DFT results

According to optB88-vdW, the (100) surface of CaTiF6 (space group C2/m) (4.1 Å film) has a theoretical smallest direct gap of 4.518 eV.
According to DFT-PBEsol, the (100) surface of YNi2Al2 (space group I4/mmm) (6.0 Å film) has a surface energy of 1.70 J/m2.
At the rev-vdW-DF2 level, a neutral Ti vacancy (site 2 of 2) in TiMoSeTe3 (space group P3m1) (36-atom cell) shows a density of states within about 0.4 eV of the Fermi level of 0.513 states/eV per atom.
At the DFT-HSE06 level, Cu₄MoW₃O₁₄ (space group P1) shows a theoretical band gap of 1.34 eV.
According to DFT-PBEsol, Cd₅SSe₃Te (space group R3m) has a bulk modulus of 51 GPa.
According to HISS, La₂Pd₃AuAs₄ (space group P4̄m2) has a density of states within about 0.4 eV of the Fermi level of 0.272 states/eV per atom.
At the RS-DDH level, V substituting for Ti (site 3 of 3) in PbTi3O7 (space group P21/m) (1 in 12) (remark: doubtful: differences from other cells or methods may come from unequal k-meshes, smearings or other settings) shows a largest spin moment on one atom of 0.779 μB.
According to DFT-HSE06, CsGaP (space group Immm) (remark: doubtful) has a theoretical band gap of 0.44 eV.